Calculated properties

additional tin atom in the amorphous MoN matrix, optimized from starting points in the largest free-volume pockets, avg. over sites by r²SCAN (remark: a learned potential made the glass) => QTAIM charge of Sn at the equilibrium position 0.59 e, V_Bader(Sn) at the energy minimum 18.5 Å^3, magnetic moment on Sn at its relaxed site 0 μ_B, minimum interatomic distance to Sn at its resting site 2.19 Å
TiC (Fm-3m), Sn on Ti's site by r²SCAN => partial charge on tin from Bader analysis 1.84 e, magnetic moment on the Sn atom 0 μ_B, shortest Sn-C interatomic distance 2.24 Å